{"compound": "VClBr3", "space_group": "Pmn2_1", "system": "at a pressure of 4 GPa", "method": "sX-LDA", "calculated bandgap energy [eV]": 1.58}